compound	symmetry	system	experimental value	functional	remark	result
RuNi₄Al₅	No. 83	neutral Al-site vacancy (VAl) (14-fold site), relative to the pure elements, supercell of 30 atoms	-	PET-OMat-S (machine-learned potential)	-	E_form 2.7 eV
NiAs-type TiSe	No. 194	substitutional Pb impurity at the Ti site (PbTi), 1 in every 18 substituted	-	AM05	doubtful: it includes the strain energy of another functional's geometry	substitution energy 4.3 eV
Ca₄Mg	No. 114	(001) slab, t_film = 15.4 Å	-	LDA	-	vacuum work function 2.9 eV
CuAgIn₂Sb₂S₈	No. 44	-	-	BEEF-vdW	-	density of electronic states g(E) within roughly 0.4 eV on either side of the Fermi level 0.337 states/eV per atom; energy relative to the composition-weighted average of AgInSbS₄ and CuInSbS₄ in their Imma forms 4.493 meV atom⁻¹
Ca₂ScCu₉	No. 12	(100) slab, t_film = 8.2 Å	-	vdW-DF2	-	vacuum work function 3.6 eV
Zr₃S	No. 82	(100) slab, t_film = 10.7 Å	-	HSE06	doubtful: it includes the strain energy of another functional's geometry	E_surf 1.8 J/m²
Y₂LuNi₃In₃	No. 38	-	-	optPBE-vdW	doubtful: it includes the strain energy of another functional's geometry	formation energy from the elements -0.5 eV atom⁻¹
ZrO2	C2/m	(110) surface, 9.0 Å film	ZrO2 (phase not stated): electron affinity 2.5 eV	HISS+SOC	-	EA 2.1 eV
FeCo2Ga	Fm-3m	Cr substituting for Fe, 25% Cr	-	WC	-	density of electronic states g(E) within roughly 0.4 eV on either side of the Fermi level 0.599 states/eV per atom; spin polarisation near the Fermi level 29.80 %; M_tot per cell 18 μ_B; largest on-site spin moment 2.719 μ_B
Ti₂ZnO	No. 63	(001) slab, t_film = 6.2 Å	-	LDA	-	density of electronic states g(E) within roughly 0.2 eV on either side of the Fermi level 0.855 states/eV per atom
ReAl12	Im-3	(001) surface, 7.5 Å film	-	PBEsol	doubtful	vacuum work function 4.0 eV
Al₄HfZr₂C₆	No. 160	neutral C-site vacancy (VC) (site 4 of 6), relative to the pure elements, supercell of 52 atoms	-	PBEsol	-	E_form 1.7 eV
Th₂S₂SeH₂	No. 166	atomically thin sheet, 3 ML	-	TASK	-	valence band maximum below the vacuum level 7.6 eV
RuNiCu	No. 156	substitutional Ag impurity at the Ru site (AgRu), 1 in every 9 substituted	-	HISS	-	density of electronic states g(E) within roughly 0.4 eV on either side of the Fermi level 0.595 states/eV per atom
Ac₄Cd₄AsP₃O₄	No. 107	-	-	r2SCAN	-	formation energy from the elements -2.0 eV atom⁻¹
Rb₂MgClBr₃	No. 71	(100) slab, t_film = 12.5 Å	-	HSE12+SOC	-	theoretical minimum direct band gap 5.196 eV
AuBO₂	No. 15	-	-	HSE06+D3	-	average distance d_avg from Au to the 2 nearest atoms 2.071 Å
IrSnS₄	No. 10	atomically thin sheet, layer number N = 1	-	LDA	doubtful: it includes the strain energy of another functional's geometry	formation energy from the elements -0.4 eV atom⁻¹
ordered W₀.₅Mo₁.₅N	No. 115	neutral Mo antisite on the W site (MoW), supercell of 24 atoms	-	PBEsol	doubtful: the cell isn't fully relaxed	density of electronic states g(E) within roughly 0.4 eV on either side of the Fermi level 0.597 states/eV per atom
AlBAs₂	No. 160	(112̄0) slab, t_film = 9.2 Å	-	r2SCAN	-	theoretical minimum direct band gap 1.088 eV
Hf₂CoN₂	No. 139	(001) slab, t_film = 5.8 Å	-	LDA	-	density of electronic states g(E) within roughly 0.2 eV on either side of the Fermi level 0.538 states/eV per atom; largest on-site spin moment 0.388 μ_B
HfPdNiAl	P-6m2	-	-	PBEsol	-	B0 168 GPa
Pt4In	I4/m	-	-	PBEsol	-	frequency of the lowest Γ-point optical mode (negative values denote imaginary frequencies) 87.52 cm⁻¹
Cd₆ZnHgS₆Te₂	No. 1	-	-	SevenNet-l3i5 (machine-learned potential)	-	B0 48 GPa
Rb₂GeClI₃	No. 71	-	-	PBEsol	-	volume per atom 39 A^3/atom
VRu₃	No. 194	(0001) slab, t_film = 8.4 Å	-	HISS	-	density of electronic states g(E) within roughly 0.2 eV on either side of the Fermi level 0.660 states/eV per atom
BaCuAs	No. 109	(110) slab, t_film = 9.4 Å	-	HSE06	-	theoretical energy gap 1.1 eV
SnSb₂Te₄	No. 166	substitutional Ta impurity at the Sn site (TaSn), 1 in every 4 substituted	-	HSE06	-	theoretical highest occupied to lowest unoccupied eigenvalue gap 0.141 eV; M_tot per cell 3 μ_B; largest on-site spin moment 1.796 μ_B
ordered In₀.₅Al₀.₅S	No. 12	(110) slab, t_film = 15.2 Å	-	LDA	-	valence band maximum below the vacuum level 4.9 eV
Fe8Ir	I4/mmm	(110) surface, 12.1 Å film	-	N12	-	vacuum work function 4.5 eV
Fe2PdNi2	P4/mbm	(100) surface, 13.5 Å film	-	r2SCAN	-	magnetic moment 1.6 Bohr magnetons per atom
EuI2	Pnma	(100) surface, 12.1 Å film	-	PBEsol	-	E_surf 0.1 J/m²